First-principles data

formula, space group, case, theory, remark, net spin on the atom (in its Voronoi cell) [electrons]
4H-SiC, -, "boron-on-carbon substitution complexed with an aluminum-on-silicon substitution, 4H polytype, charge -1, spin 1/2, on the hexagonal site of Si and the quasi-cubic site of C, about Cs symmetry, nucleus: C with 3 Si at 1.85 Å and 1 Al at 1.96 Å, 3.29 Å from the atom with the most spin", r²SCAN on HSE06 geometries, -, 0.031
HfO2, Pca21, "nitrogen-on-oxygen substitution complexed with a fluorine-on-oxygen substitution, charge -1, spin 1/2, on the O site with 3 Hf at a mean 2.10 Å and the O site with 4 Hf at a mean 2.18 Å, about C1 symmetry, nucleus: Hf with 7 O at 2.04 to 2.24 Å, 3.37 Å from the atom with the most spin", r²SCAN on HSE06 geometries, this charge is never the stable one; the electron may be partly the host's own, 0.022